Computed values

1. amorphous Ga-Zn-O with Ga:Zn = 5:1, Ga atom (with a share of the trapped electrons; neighbours O at 1.84, 1.89 and 1.92 Å; nearest metal Ga at 2.45 Å; 1.56 Å from the defect) at an O vacancy (charge 0; the missing O was bonded to 2 Ga and 1 Zn; nearest metals Ga at 1.6 Å, Ga at 1.6 Å, Zn at 2.3 Å, Ga at 2.9 Å and Ga at 3.2 Å): r²SCAN ΔSCF (remark: not checked against measurements; a learned potential made the glass) core-electron binding energy shift ΔCEBE of Ga 2p from the Ga mean in the defect-free film -0.26 eV
2. am-Ga2O3, Ga atom (neighbours O at 1.84, 1.84 and 1.94 Å; H at 1.54 Å; nearest metal Ga at 2.92 Å; 1.54 Å from the defect) at an O vacancy with one H 3.0 Å away (charge -1; as H on metal; the missing O was bonded to 3 Ga; the metals nearest to the vacant site are Ga at 1.5 Å, Ga at 1.8 Å, Ga at 2.3 Å, Ga at 3.2 Å and Ga at 3.5 Å): r²SCAN ΔSCF (remark: not checked against measurements; a learned potential made the glass; metals trap two of the electrons; without the cell's charged background, about 0.2 eV higher per unit of positive charge) core-electron binding energy shift ΔCEBE of Ga 2p from the Ga mean in the defect-free film -0.81 eV
3. a-InGaZnO (In:Ga:Zn = 2:3:1), Ga atom (neighbours O at 1.80, 1.88 and 1.92 Å; H at 1.63 Å; nearest metal In at 2.97 Å; 1.63 Å from the defect) at interstitial H (charge -1; as H on metal; nearest metals Ga at 1.6 Å, In at 2.0 Å, Zn at 3.0 Å, Ga at 3.1 Å and In at 3.5 Å): r²SCAN ΔSCF (remark: not checked against measurements; a learned potential made the glass; usually not the lowest form at this charge; includes a lasting rearrangement of the glass; without the cell's charged background, about 0.2 eV higher per unit of positive charge) core-electron binding energy shift ΔCEBE of Ga 2p from the Ga mean in the defect-free film -0.45 eV
4. amorphous Ga-Zn-O with Ga:Zn = 2:1, Ga atom (neighbours O at 1.82, 1.84 and 1.91 Å; H at 1.60 Å; nearest metal Ga at 2.68 Å; 1.6 Å from the defect) at an O vacancy with two H 3.4 and 5.8 Å away (charge +2; as one H on metal and a hydroxyl; the missing O was bonded to 2 Ga and 1 Zn; the metals nearest to the vacant site are Ga at 1.7 Å, Ga at 2.0 Å, Zn at 2.2 Å, Ga at 3.3 Å and Zn at 3.4 Å): LAK ΔSCF on r²SCAN geometries (remark: not checked against measurements; a learned potential made the glass; includes a lasting rearrangement of the glass; without the cell's charged background, about 0.2 eV higher per unit of positive charge) core-electron binding energy shift ΔCEBE of Ga 2p from the Ga mean in the defect-free film 0.07 eV